Zn$_2$CdMgSe$_4$ (space group Cm, #8), As at the Se position (next to 1 Cd, 1 Mg and 2 Zn), on 1 of 16 sublattice sites; HSE06 (remark: doubtful: it includes the strain energy of another functional's geometry); substitutional energy: 2.8 eV